First-principles data

Compound & Space group & Case & Theory & Remark & Result \\
\hline
AuCu3-type TbTl$_3$ & - & - & DFT-LDA & not the ground state & N(E) within ~0.4 eV of E$_F$ 2.429 states/eV per atom; spin polarisation of the electronic states near the Fermi level -80.49 %; maximum local spin moment 5.755 μ_B \\
ordered W$_{0.5}$Mo$_{0.5}$S$_2$ & - & 2D sheet & r2SCAN meta-GGA & - & theoretical largest spacing between adjacent energy levels near the Fermi level 1.779 eV; theoretical E$_{gap}$ (HOMO-LUMO) 1.779 eV \\
ordered Hf$_{0.5}$Zr$_{1.5}$Pd & P4mm & In incorporated on the Pd sublattice (In$_\text{Pd}$) (next to 8 Zr), sublattice concentration 1/8 & r2SCAN meta-GGA & - & unit cell dimension a 3.297 angstrom; unit-cell edge length c 11.16 angstrom; average distance from the dopant site to its 8 nearest neighbors 3.012 angstrom; change in cell volume per atom 2.002 % \\
Zr$_2$Co$_2$Au & P4/mbm & neutral vacancy on the Co sublattice (V$_\text{Co}$), simulation box of 30 atoms & DFT (PBEsol) & - & average outward relaxation of the first-neighbor shell around the defect -0.026 angstrom; maximum host-atom displacement Δr$_{max}$ 0.127 angstrom \\
MgCd$_2$Te$_3$ (110) & Cmc2$_1$ & 9.0 Å thick layer & sX-LDA & - & valence band maximum below the vacuum level 6.1 eV \\
Ti$_2$Nb$_2$GaC$_3$ & P6$_3$/mmc & Zr incorporated on the Ti sublattice (Zr$_\text{Ti}$), 25% Zr doping & HSE06 hybrid DFT & - & N(E) within ~0.4 eV of E$_F$ 0.363 states/eV per atom \\
Mg$_4$La$_2$PtAg (110) & Amm2 & 7.8 Å thick layer & HSEsol & - & theoretical VBM–CBM gap 0.0 eV \\
half-Heusler NbIrGe & F-43m & neutral Ge vacancy, 48-atom cell & HSE06 hybrid DFT & doubtful: the run may have ended in a false, metastable or unconverged electronic or spin state & theoretical E$_{gap}$ (HOMO-LUMO) 0.000 eV \\
AuSn (110) & P4/mmm & 9.7 Å thick layer & r2SCAN meta-GGA & - & electron work function 4.4 eV \\
Cs2NaFeH6 & P-3m1 & (11-20) surface, 12.3 Å film & HSEsol & - & theoretical VBM–CBM gap 2.2 eV \\
K$_2$NaTiOF$_5$ & I4mm & neutral Na-on-K antisite defect (Na$_\text{K}$), simulation box of 30 atoms & AM05 & - & theoretical largest spacing between adjacent energy levels near the Fermi level 3.961 eV; theoretical E$_{gap}$ (HOMO-LUMO) 3.961 eV \\
PtNi5Se8 & I-4m2 & neutral Ni vacancy (6-fold site), 28-atom cell, from the pure elements & DFT-LDA & doubtful: it includes the strain energy of another functional's geometry & energy of formation 1.5 eV \\
orthorhombic MgGeN2 & Pna21 & Mn substituting for Ge, 1 in 8 & TM & - & theoretical E$_{gap}$ (HOMO-LUMO) 0.521 eV \\
Zr$_4$NbC$_2$N$_3$ & R3m & - & HISS & - & N(E) within ~0.4 eV of E$_F$ 0.189 states/eV per atom \\
Pt$_4$CuGa & C2/m & - & r2SCAN meta-GGA & - & volume per atom 14 A^3/atom \\
MgAg$_2$TeSe$_4$ & Imma & Cu incorporated on the Mg sublattice (Cu$_\text{Mg}$), sublattice concentration 1/4 & r2SCAN meta-GGA & - & N(E) within ~0.4 eV of E$_F$ 0.283 states/eV per atom \\
Zn$_2$In$_3$ (100) & P4/mbm & 14.4 Å thick layer & DFT (PBEsol) & - & electron work function 4.1 eV \\
Sc$_4$AsS$_2$ & P2$_1$/m & Ge incorporated on the As sublattice (Ge$_\text{As}$), sublattice concentration 1/4 & DFT (PBEsol) & doubtful: it relaxed to a cell whose proportions differ from the given one's by over 8% & N(E) within ~0.4 eV of E$_F$ 0.590 states/eV per atom \\
CsSnSe$_3$ & P$\bar{1}$ & - & r2SCAN meta-GGA & - & theoretical VBM–CBM gap 1.5 eV \\
TiMo$_2$NbSe$_8$ & Pmm2 & - & mBEEF & - & N(E) within ~0.4 eV of E$_F$ 0.520 states/eV per atom \\
BiGaSe$_3$ & P$\bar{1}$ & neutral F in an interstitial position (F$_\text{i}$), simulation box of 30 atoms & r2SCAN meta-GGA & - & theoretical largest spacing between adjacent energy levels near the Fermi level 0.910 eV; theoretical E$_{gap}$ (HOMO-LUMO) 0.000 eV \\
Nb$_5$W$_4$ & I4/mmm & - & r2SCAN meta-GGA & - & volume per atom 17 A^3/atom \\
Ti$_2$Co$_3$Sn$_2$ & R3m & Fe incorporated on the Co sublattice (Fe$_\text{Co}$) (site 2 of 3), sublattice concentration 1/12 & SevenNet-0 (machine-learned potential) & - & ΔE$_{sub}$ 0.0 eV \\
PtCuAl$_6$ & P4/mmm & neutral vacancy on the Cu sublattice (V$_\text{Cu}$), relative to the pure elements, supercell of 32 atoms & DFT (PBEsol) & - & energy of formation 0.5 eV \\